crystal, system, method, remark, ground-state spin multiplicity
gaseous AlH2(OH2)⁻, "in loosely held pieces, anion of: aquadihydridoaluminium", ωB97M-V//ωB97X-D3(BJ), -, 1
gaseous SiF2(NHtBu)⁺, cation of: (tert-butylamido)difluorosilicon, ωB97M-V//ωB97X-D3(BJ), -, 1
gaseous IrCp(N2)⁺, cation of: (cyclopentadienyl)(dinitrogen)iridium, ωB97M-V//ωB97X-D3(BJ), -, 2
gaseous RuI2, -, ωB97M-V//PBE0-D3(BJ), spin-orbit coupling is treated only roughly, 5
gaseous Ir(allyl)(CO)2, -, ωB97M-V//PBE0-D3(BJ), -, 1
gaseous GaH2⁻, anion of: gallium dihydride, ωB97M-V//ωB97X-D3(BJ), -, 1
gaseous MnH(CO)5⁺, cation of: pentacarbonylhydridomanganese, ωB97M-V//ωB97X-D3(BJ), -, 2
gaseous SiFClI⁺, cation of: chlorofluoroiodosilyl radical, ωB97M-V//ωB97X-D3(BJ), -, 1
gaseous Sb(SiH3)2⁺, cation of: bis(silyl)antimony, ωB97M-V//ωB97X-D3(BJ), -, 1
gaseous RuO(dmbd)(CO)2, "dmbd: 2,3-dimethylbutadiene", ωB97M-V//ωB97X-D3(BJ), -, 1
gaseous VBr2⁺, cation of: vanadium dibromide, ωB97M-V//ωB97X-D3(BJ), -, 3
gaseous WF2(NH2), name: amidodifluorotungsten, ωB97M-V//ωB97X-D3(BJ), a ground state's spin is unsure, 2
gaseous ScS⁺, cation of: scandium monosulfide, ωB97M-V//ωB97X-D3(BJ), -, 1
gaseous Ir(NMe2)2⁺, cation of: bis(dimethylamido)iridium, ωB97M-V//ωB97X-D3(BJ), a ground state's spin is unsure, 3
gaseous MoO(acac)⁻, anion of: (acetylacetonato)oxomolybdenum, ωB97M-V//ωB97X-D3(BJ), spin-contaminated, 1
gaseous AlI2⁻, anion of: aluminium diiodide, ωB97M-V//ωB97X-D3(BJ), -, 1
gaseous NiCl2(NMe3)⁺, "in loosely held pieces, cation of: dichloro(trimethylamine)nickel", ωB97M-V//ωB97X-D3(BJ), -, 4
gaseous NFBr⁺, cation of: bromofluoronitrogen, ωB97M-V//ωB97X-D3(BJ), -, 1
gaseous RuBr(CO)3⁻, anion of: bromotricarbonylruthenium, ωB97M-V//ωB97X-D3(BJ), -, 1
gaseous MoCp(CO)(NO)⁻, anion of: carbonyl(cyclopentadienyl)(nitrosyl)molybdenum, ωB97M-V//ωB97X-D3(BJ), -, 2
gaseous ZrCp2Cl⁻, anion of: chlorobis(cyclopentadienyl)zirconium, ωB97M-V//ωB97X-D3(BJ), a ground state's spin is unsure, 1
gaseous GeCl, -, ωB97M-V//PBE0-D3(BJ), -, 2
gaseous SiO(OH)⁺, cation of: hydroxooxosilicon, ωB97M-V//ωB97X-D3(BJ), -, 1
gaseous HfCl2(NH3)⁻, anion of: amminedichlorohafnium, ωB97M-V//ωB97X-D3(BJ), -, 2